Calculated properties

| crystal | symmetry | system | theory | remark | result |
|---|---|---|---|---|---|
| OH-terminated m-ZrO2(-111) (4.5 bridging OH nm⁻²) | - | surface Zr atom (bonded to 6 O, and to O of the adsorbate; 1.6 Å below the adsorbate-free surface's top heavy atom) beside intact adsorbed MeCHO, adsorbed at a surface density of 0.75 × 10¹⁴ per cm² | r²SCAN on r²SCAN+rVV10 geometries | a bond of the surface opens | Bader charge on Zr in the ground state 2.66 e; QTAIM charge of Zr in the presence of the core hole, including the hole's charge 2.70 e |
| TiN(111) with a full NH adlayer extending the nitrogen sublattice | - | Zr atom (bonded to 4 Cl, and to 3 N of the surface) of intact adsorbed ZrCl4, adsorbed at a surface density of 1.08 × 10¹⁴ per cm² | r²SCAN on r²SCAN+rVV10 geometries | an idealized termination | Bader charge on Zr in the ground state 2.40 e; QTAIM charge of Zr in the presence of the core hole, including the hole's charge 2.18 e; screening electrons gained by the adsorbate with the core hole (Bader count, which overstates charge transfer) 0.94 |
| Ag | Fm-3m | Zr solute atom at an Ag lattice site, coherent TB on (111), | r²SCAN (VASP) | - | Bader charge on Zr at the site closest to the fault plane 1.6 e; distance from Zr on the site closest to the fault plane to its nearest Ag neighbor 2.925 Å; off-center displacement of Zr at the site closest to the fault plane 0.00 Å; net atomic charge of Zr from Bader analysis, far from the fault 1.6 e; shortest Zr–Ag bond length far from the fault 2.923 Å; off-center displacement of Zr far from the fault 0.00 Å |
| WSi2 | I4/mmm | substitutional zirconium on the tungsten site (ZrW) | r²SCAN | - | Bader charge on Zr 1.16 e; atomic magnetic moment of zirconium 0 μ_B; relaxation volume ΔV_rel 7.6 Å^3; minimum Zr-Si distance 2.63 Å; minimum Zr-W distance 3.24 Å |
| IrSi | Pnma | substitutional zirconium on the iridium site (ZrIr) | r²SCAN | - | Bader charge on Zr 1.65 e; atomic magnetic moment of zirconium 0 μ_B; relaxation volume ΔV_rel 9.3 Å^3; minimum Zr-Si distance 2.64 Å; minimum Zr-Ir distance 2.77 Å |